Computed values

| Crystal | Space group | System | Theory | Remark | Result |
|---|---|---|---|---|---|
| hafnium metal | - | (11-20) slab, about 10 Å thick, with Zr for the outermost Hf | DFT-PBE | doubtful | density of states within about 0.2 eV of the Fermi level 0.842 states/eV per atom |
| Pt2Se3Te | P3m1 | sheet, 1 layer | PBE+D3(BJ) | - | density of states within about 0.2 eV of the Fermi level 0.224 states/eV per atom |
| Ca3Hg2 | - | (100) film, about 8 Å thick, with Mg for the outermost Hg | DFT-PBEsol | doubtful | density of states within about 0.2 eV of the Fermi level 0.736 states/eV per atom |
| Nb2C | P-3m1 | - | DFT-PBEsol | - | density of states within about 0.2 eV of the Fermi level 0.501 states/eV per atom; mean Fermi velocity 3.056 10⁵ m/s |
| Ta2Co | I4/mcm | (101) surface, 9.7 Å film | DFT-PBE | - | density of states within about 0.2 eV of the Fermi level 1.093 states/eV per atom |
| monoclinic CoPtSi2(001) | P2_1 | 4.8 Å film | DFT-PBEsol | - | density of states within about 0.2 eV of the Fermi level 0.598 states/eV per atom |
| L21 NbRu2Al(110) | - | 8.7 Å film | PW91 | - | density of states within about 0.2 eV of the Fermi level 0.584 states/eV per atom |
| TaMo2SbN2 | P4mm | (110) surface, 8.7 Å film | DFT-PBE | - | density of states within about 0.2 eV of the Fermi level 0.458 states/eV per atom |
| 2H-tantalum disulphide | - | 2D slab, 3 layers | AM05 | - | density of states within about 0.2 eV of the Fermi level 0.730 states/eV per atom |
| Heusler Co2MnGa(110) | Fm-3m | 8.0 Å film | DFT-PBEsol | - | density of states within about 0.2 eV of the Fermi level 1.000 states/eV per atom; spin polarisation near the Fermi level 22.45 %; largest spin moment on one atom 3.015 μB |
| trigonal IrPd3(10-10) | P-3m1 | 9.4 Å film | DFT (LDA) | - | density of states within about 0.2 eV of the Fermi level 1.705 states/eV per atom |
| trigonal Ge2Al2Se5 | P-3m1 | 2D slab, 2 layers | rVV10 | - | density of states within about 0.2 eV of the Fermi level 0.028 states/eV per atom |
| niobium(III) nitride | - | (10-10) slab, about 8 Å thick, with Mo for the outermost Nb | DFT-PBE | - | density of states within about 0.2 eV of the Fermi level 0.512 states/eV per atom; spin polarisation near the Fermi level 36.65 %; largest spin moment on one atom 0.852 μB |
| nickel sulphide | - | (001) slab, about 14 Å thick, with Te for the outermost S | DFT (r2SCAN) | - | density of states within about 0.2 eV of the Fermi level 0.660 states/eV per atom |
| TiVO4 | Pc | (010) surface, 13.7 Å film | DFT-PBEsol | - | density of states within about 0.2 eV of the Fermi level 0.314 states/eV per atom; spin polarisation near the Fermi level 98.80 %; largest spin moment on one atom 0.984 μB |
| CuZr2 | I4/mmm | (110) surface, 9.0 Å film | DFT-PBEsol | - | density of states within about 0.2 eV of the Fermi level 1.296 states/eV per atom |
| fluorite-type platinum dialuminide(110) | Fm-3m | 8.3 Å film | optB86b-vdW | - | density of states within about 0.2 eV of the Fermi level 0.440 states/eV per atom |
| PdNiGeSi | - | (100) slab, about 8 Å thick (on the ordered crystal's own axes), with Ta for the outermost Ge | DFT (r2SCAN) | - | density of states within about 0.2 eV of the Fermi level 0.495 states/eV per atom |
| zinc blende gallium bismide(110) | F-43m | 17.9 Å film | DFT-PBEsol | doubtful | density of states within about 0.2 eV of the Fermi level 0.056 states/eV per atom |
| rock salt columbium carbide | - | - | DFT (LDA) | - | density of states within about 0.2 eV of the Fermi level 0.372 states/eV per atom; mean Fermi velocity 7.987 10⁵ m/s |
| tetragonal RuCuAl4(101) | P4/mmm | 6.7 Å film | DFT (r2SCAN) | doubtful | density of states within about 0.2 eV of the Fermi level 0.503 states/eV per atom |
| orthorhombic WMoTe4 | Pmn2_1 | 2D slab, 1 layer | DFT (r2SCAN) | - | density of states within about 0.2 eV of the Fermi level 0.159 states/eV per atom |
| orthorhombic TiTaNbC3(010) | Imm2 | 6.6 Å film | DFT-PBEsol | - | density of states within about 0.2 eV of the Fermi level 0.236 states/eV per atom |
| orthorhombic ZrTiNbN3 | Imm2 | - | WC | - | density of states within about 0.2 eV of the Fermi level 0.389 states/eV per atom |